Simulation summary

## indium gallium nitride InGa5N4 in Cm, No. 8
DFT-r2SCAN results
formation energy from the elements: -0.13 eV/atom

## Mn3CoAl10 in P63/mmc
DFT-r2SCAN results
largest atom-resolved magnetic moment: 2.48 Bohr magnetons
spontaneous magnetization: 0.00 T
absolute value of the spin polarization at E_F: 0.00 %
energy gain of the FM state over the most stable alternative spin configuration: -64 meV per magnetic atom

## Mn3Ni14Be8Si3 in P4/mmm
DFT-r2SCAN results
shear modulus: 93 GPa
modulus of elasticity: 240 GPa

## Bi2PoTeS in P21/m, No. 11
r2SCAN+D4 results
formation energy from the elements: -0.31 eV/atom

## manganese iron silicide MnFe3Si4 in R3, No. 146
DFT-r2SCAN results
shear modulus: 115 GPa
modulus of elasticity: 292 GPa

## Ca2Y2O5 in Pbam
DFT-r2SCAN results
cell volume per atom: 14.2 Å^3/atom

## MnFeAl2Rh4O12 in P-6m2, No. 187
r2SCAN+U results
cell volume per atom: 10.3 Å^3/atom

## Cs4K4CrO5(N3)3F in P1, No. 1
r2SCAN+rVV10 results
cell volume per atom: 20.6 Å^3/atom

## lanthanum aluminum selenide La2AlSe5 in P21/m, No. 11
r2SCAN+rVV10 results
formation energy from the elements: -1.81 eV/atom

## Y2Co2Se5 in Cm
r2SCAN+rVV10 results
formation energy from the elements: -1.31 eV/atom

## Sc2WO6 in P-31m
DFT-r2SCAN results
computed band gap: 2.81 eV

## copper zinc oxide CuZnO2 in Pna21, No. 33
r2SCAN+U results
remark: not an altermagnet
current spin polarization along the optimal direction: 0.00 %
largest altermagnetic band splitting: 0.00 eV
mean altermagnetic band splitting: 0.000 eV

## MoCr2C2 in Pnma
a learned potential, on a structure that the potential relaxed and DFT didn't results
MLIP-relaxed volume (no DFT relaxation): 9.45 Å^3/atom
MLIP formation energy (MLIP-relaxed structure, no DFT relaxation): -0.060 eV/atom
MLP-predicted formation energy with respect to competing phases for a structure relaxed by the MLP only, without DFT: 55 meV per atom

## tantalum rhodium germanide TaRh3Ge in Pnma, No. 62
DFT-r2SCAN results
net magnetization: 0.00 μB/atom

## sodium osmium fluoride Na2OsF7 in P1, No. 1
DFT-r2SCAN results
remark: the magnetic order is undecided
net magnetization: 0.00 μB/atom

## LiScSn in F-43m
the relaxation of a second structure type (r2SCAN) results
computed KS band gap (ZrBeSi prototype structure): 0.00 eV